With DFT (LDA), we obtain for a bilayer of α-In2Se3 (fourfold side up) on α-In2Se3 (fourfold side down) sliding from AbBcA BcAaB to AbBcA CaBbC stacking (stacking order: bottom → top, anions: uppercase) (remark: not checked against measurements; a change to the β form may be easier than sliding) a sliding barrier (out of AbBcA BcAaB stacking) of 38.19 meV per unit cell, a sliding barrier per area (out of AbBcA BcAaB stacking) of 2.782 meV/Å² and a sliding barrier (out of AbBcA CaBbC stacking) of 15.53 meV per unit cell.
With DFT (LDA), we obtain for a bilayer of α-In2Se3-type Ga2S3 (fourfold side down) sliding from AbBcA BaAcB to AbBcA CbBaC stacking (stacking order: bottom → top, anions: uppercase) (remark: not checked against measurements; a change to the β form may be easier than sliding) a sliding barrier (out of AbBcA BaAcB stacking) of 16.09 meV per unit cell, a sliding barrier per area (out of AbBcA BaAcB stacking) of 1.471 meV/Å² and a sliding barrier (out of AbBcA CbBaC stacking) of 12.93 meV per unit cell.
With r2SCAN+rVV10, we obtain for an antiparallel bilayer van der Waals heterostructure of HfSe<sub>2</sub> on ZrSe<sub>2</sub> switching from the AbC AcB to the AbC BaC state by sliding (bottom-up stacking notation, uppercase anions, strained into a commensurate 1×1 cell) (remark: not checked against measurements) a sliding barrier (out of AbC AcB stacking) of 14.14 meV per unit cell, a sliding barrier per area (out of AbC AcB stacking) of 1.149 meV/Å², a sliding barrier (out of AbC BaC stacking) of 11.93 meV per unit cell and a peak interlayer shear stress (out of AbC AcB stacking) of 259 MPa.
With r2SCAN+rVV10, we obtain for a parallel bilayer van der Waals heterostructure of PtSe<sub>2</sub> on SnS<sub>2</sub> undergoing interlayer sliding from AbC AbC to AbC BcA (bottom-up stacking notation, uppercase anions, strained into a commensurate 1×1 cell) (remark: not checked against measurements) a sliding barrier (out of AbC BcA stacking) of 22.60 meV per unit cell, a sliding barrier per area (out of AbC BcA stacking) of 1.936 meV/Å², a sliding barrier (out of AbC AbC stacking) of 15.52 meV per unit cell and a peak interlayer shear stress (out of AbC BcA stacking) of 427 MPa.
Calculations on a two-layer H-MoTe<sub>2</sub> slab in parallel orientation shearing from AbA-BcB to AbA-CaC stacking order (compressed along the stacking direction at 1 GPa, stacking written bottom first, anions in caps) with optB86b-vdW (remark: not checked against measurements; sensitive to the choice of valence shells) yield a potential energy barrier for sliding one layer over the other of 31.95 meV per unit cell, a sliding barrier per area ΔE/A of 2.981 meV Å⁻² and an ideal interlayer shear strength of 742 MPa.
With r2SCAN+rVV10, we obtain for a bilayer of α-In2Se3-type Ga2Se3 (fourfold side up) on α-In2Se3-type Ga2Se3 (fourfold side down) sliding from AbBcA BaCcB to AbBcA CbAaC stacking (stacking order: bottom → top, anions: uppercase) (remark: not checked against measurements; a change to the β form may be easier than sliding) a potential energy barrier for sliding one layer over the other of 16.59 meV per unit cell and a sliding barrier per area ΔE/A of 1.343 meV Å⁻².
With rev-vdW-DF2, we obtain for a pair of identically oriented InSe monolayers undergoing interlayer slip from AbbA BccB to AbbA CaaC stacking (compressed along the stacking direction at 8 GPa, stacking written bottom first, anions in caps) (remark: not checked against measurements; sensitive to the choice of valence shells) a potential energy barrier for sliding one layer over the other of 115.84 meV per unit cell, a sliding barrier per area ΔE/A of 8.217 meV Å⁻² and an ideal interlayer shear strength of 1881 MPa.
Calculations on a bilayer of WSSe (S-W-Se from the bottom) sliding from AbA BcB to AbA CaC stacking (stacking order: bottom → top, anions: uppercase) with r2SCAN+rVV10 (remark: not checked against measurements) yield a barrier to interlayer sliding (initial stacking AbA CaC) of 11.38 meV per unit cell and a peak interlayer shear stress (out of AbA BcB stacking) of 477 MPa.
Calculations on a parallel bilayer van der Waals heterostructure of PtSe<sub>2</sub> on ZrS<sub>2</sub> undergoing interlayer sliding from AbC AbC to AbC BcA (bottom-up stacking notation, uppercase anions, strained into a commensurate 1×1 cell) with r2SCAN+rVV10 (remark: not checked against measurements) yield a sliding barrier (out of AbC AbC stacking) of 24.87 meV per unit cell, a sliding barrier per area (out of AbC AbC stacking) of 2.118 meV/Å², a sliding barrier (out of AbC BcA stacking) of 8.82 meV per unit cell and a peak interlayer shear stress (out of AbC AbC stacking) of 459 MPa.
Calculations on a parallel bilayer of WS2 sliding from AbA BcB to AbA CaC stacking (under a vertical pressure of 8 GPa, sites lettered from the bottom, anions in capitals) with optB86b-vdW (remark: not checked against measurements; sensitive to the choice of valence shells) yield a potential energy barrier for sliding one layer over the other of 58.22 meV per unit cell, a sliding barrier per area ΔE/A of 6.697 meV Å⁻² and an ideal interlayer shear strength of 1831 MPa.